Fr2ScAgCl6 (Fm-3m, no. 225) was studied in DFT-PBEsol (remark: doubtful), where its electron effective mass m* equals 6.02 m_0.